Computed values

(100) face of silicon, 2×1 reconstructed and covered with one hydrogen per dimer atom, after gaining 5.1 HF units per square nanometer, recoil ejection of SiF3 from the surface, kick along the outward normal to the group SiF3 as a whole, which has 1 Si-Si bond to the surface and whose Si lies 1.48 Å below the highest atom, 1.18 nm² cell at 0 K, one trajectory after a recoil of 5.412 eV / r2SCAN molecular dynamics / magnetic moment within the SiF3's atomic spheres (at 14.8 fs): 0.00 μB / magnetic moment within the SiF3's atomic spheres (at 31.3 fs): 0.00 μB / magnetic moment within the SiF3's atomic spheres (at 49.3 fs): 0.00 μB / magnetic moment within the SiF3's atomic spheres (at 71.8 fs): 0.00 μB / magnetic moment within the SiF3's atomic spheres (at 100.3 fs): 0.00 μB / magnetic moment within the SiF3's atomic spheres (at 164.8 fs): 0.42 μB